Calculations on a randomly mixed alloy of Cu0.375Ni0.625O in Fm-3m, no. 225 with r²SCAN+U yield a mixing energy of 9.5 meV per atom, a solid-solution interaction parameter W of 0.081 eV per shared site, a ρ_calc of 6.83 g/cm^3 and a deviation from Vegard's law, (V − V_Vegard)/V_Vegard of 1.1 %.

Calculations on the (112) surface of Mg8Rh2Pd in C2/m, no. 12 (outermost layer Mg, subsurface Mg6Rh2Pd) with DFT (r2SCAN) yield a surface energy per unit area of 1.0 J m-2.

With DFT (r2SCAN), we obtain for the (110) surface of pseudocubic Si3P4 in P-43m, no. 215 (outermost layer P, subsurface 2 Si, from the bulk band edges) an ionization potential (IP) of 5.2 eV.

With hybrid DFT (HSE06), we obtain for the (110) surface of dirubidium manganese tetrachloride in I4/mmm, no. 139 (outermost layer a half layer of Cl, subsurface Rb2MnCl2, from the bulk band edges) an ionization potential (IP) of 7.3 eV.

With DFT (r2SCAN), we obtain for the (001) surface of Y2NbRu2 in Immm, no. 71 (outermost layer Y, subsurface NbRu2) a directionally averaged tensile surface stress of 1.0 N/m.

Calculations on a Se monovacancy (V_Se) in TmAgSe2 in P2_12_12_1, no. 19 (under growth conditions most conducive to the defect, on the 4a site at (0.23, 0.58, 0.73)) with r²SCAN with HSE06 band edges (remark: further charges may be stable) yield a formation energy ΔEf with the Fermi level at the center of the bandgap of 2.47 eV.

Calculations on the (310) surface of In4Sn3O12 in P1, no. 1 (outermost layer InO3, subsurface In3Sn2O6, from the bulk band edges) with hybrid DFT (HSE06) yield a CBM depth below vacuum of 5.0 eV.

Calculations on the (021) surface of YPdAl2 in Cmcm (ending in Y over Al) with DFT (r2SCAN) yield a directionally averaged tensile surface stress of 1.9 N/m.

With DFT (r2SCAN), we obtain for the (20-1) surface of Bi2P4O13 in C2/c, no. 15 (outermost layer O, subsurface O and 2 O, from the bulk band edges) a CBM depth below vacuum of 3.4 eV.

With r²SCAN with HSE06 band edges, we obtain for P replacing Si (P_Si) in Ag2BeSiS4 in I-4, no. 82 (remark: further charges may be stable) a number of singly occupied orbitals in the +1 charge state of 0.00, a number of singly occupied orbitals in the -1 charge state of 0.00, a number of singly occupied orbitals in the -2 charge state of 1 and a number of singly occupied orbitals in the -3 charge state of 0.00.

Calculations on the (110) surface of CuMnSbO6 in P42nm (ending in 3 O over Cu2Mn2Sb2O6, from the bulk band edges) with r²SCAN+U yield an ionization potential (IP) of 7.4 eV.

Calculations on Bi2ScS4Br in C2/m, no. 12 with r²SCAN+rVV10 yield an energy above the ground-state hull of 1 meV per atom, an energy of cohesion of 3.97 eV atom⁻¹, a ρ_calc of 5.82 g/cm^3 and a formation enthalpy with spin-orbit coupling of -0.999 eV atom⁻¹.